DFT results

BaPdSn₃, thin (100)-oriented layer, thickness of about 10 Å, with substitution of the outermost Pd by Au / BLYP / work function φ: 3.03 eV